sapphire (Al2O3), (0001) facet, 4.4 Å thick film; DFT (PBE); electron affinity (EA): 2.18 eV; vs expt.: Al2O3 (amorphous): electron affinity 3 eV
Pt (space group Fm-3m), (110) surface, 9.7 Å film; DFT (PBE); vacuum work function: 5.25 eV; vs expt.: work function 5.5 eV (single crystal, (110) face)
ZrNCl (space group R-3m), sheet, 2 layers; DFT (r2SCAN); ionization potential (IP): 6.87 eV
Sr2RuSnO6 (space group No. 87); SevenNet-0 (machine-learned potential) (remark: not the ground state); cell volume per atom: 13.3 Å3/atom
Fe2Co2PtNi7 (space group Pmm2), Cu substituting for Ni (site 4 of 7), 14.3% Cu; DFT (r2SCAN); DOS within ~0.4 eV of EF: 0.717 states/eV per atom; spin polarization P close to the Fermi level: -58.27 %; total magnetic moment per cell: 14.55 Bohr magnetons; largest on-site spin moment: 3.114 Bohr magnetons
Ta6GaPb (space group No. 200), neutral V(Ga) defect, 32-atom cell, μi = μi(pure element); DFT (PBE); formation energy: 4.01 eV
LuY (space group R-3m), (10-10) surface, 5.0 Å film; DFT (PBE); DOS within ~0.2 eV of EF: 2.557 states/eV per atom
ordered ZnS0.5Se0.5 (space group No. 156), neutral Zn(i) defect, 36-atom cell, μi = μi(pure element); r2SCAN+D3(BJ); formation energy: 3.05 eV
AlAs, (110)-cut slab, thickness: approx. 14 Å; PBEsol+D3(BJ); electron affinity (EA): 4.61 eV
(11-20) ZnSiN2 surface (space group No. 156), 9.2 Å thick film; RPBE; electron affinity (EA): 3.70 eV
(10-10) Mg3Cd3S3Te2Se surface (space group No. 157), 19.5 Å thick film; DFT (PBE); nearest-neighbor distance averaged over all atoms: 2.537 Å; slab thickness between the outermost nuclei: 18.25 Å; minimum interatomic distance: 2.382 Å
Bi2Te3 (space group No. 166), free-standing 2D crystal, 3 monolayers; DFT (LDA); ionization potential (IP): 5.17 eV; vs expt.: Bi2Te3 (R-3m): ionisation energy 5.3 eV (photoemission threshold)
Ba4Zr2HfPbO12 (space group No. 139); DFT (PBEsol) (remark: doubtful); hole eff. mass (directional harmonic avg.): 1.437 m0
scheelite HfGeO4; HSE06@PBE; calculated Eg: 6.24 eV
NaTlGa2Te4 (space group No. 97); DFT (PBEsol); hole eff. mass (directional harmonic avg.): 0.476 m0; shear modulus (VRH average): 15.75 GPa; Young's modulus E in the Hill approximation: 39.64 GPa; maximum zone-centre vibrational frequency of the computational cell: 221.9 1/cm; energy of mixing ΔE_mix (reference states: TlGaTe2 and NaGaTe2, both in space group I4/mcm): -5.923 meV per atom; Hill-averaged Poisson ratio: 0.258
2H delafossite CuInO2, neutral Cu(In) defect, 32-atom supercell; DFT (PBE); total magnetic moment per cell: 1.999 Bohr magnetons; largest on-site spin moment: 0.715 Bohr magnetons